formula; space group; system; method; remark; result
cubic CoSi₂; No. 225; fluorite phase, compressive loading parallel to [100], uniaxial stress condition; r2SCAN; past the first instability in r2SCAN; "transverse strain ε⊥ orthogonal to [010] and the load under an applied compressive strain of 14% 5.4 %; transverse strain ε⊥ orthogonal to [010] and the load under an applied compressive strain of 16% 6.3 %; transverse strain ε⊥ orthogonal to [010] and the load under an applied compressive strain of 18% 7.1 %; transverse strain ε⊥ orthogonal to [010] and the load under an applied compressive strain of 20% 8.0 %; transverse strain ε⊥ orthogonal to [010] and the load under an applied compressive strain of 22% 8.9 %; transverse strain ε⊥ orthogonal to [010] and the load under an applied compressive strain of 24% 10.0 %"
cubic Rh; No. 225; point defect Oᵢ; RPBE + defect scattering theory; -; residual resistivity per atomic percent in the dilute limit 3.54 μΩ cm per at.%